compound, system, theory, remark, vertical electron affinity [eV], anion VDE [eV]
gaseous GeCl2I2, name: dichlorodiiodogermane, CCSD(T)//ωB97X-D3(BJ), "not checked against measurements; probably a little low, as the bonds to iodine come out too short", 1.27, 3.18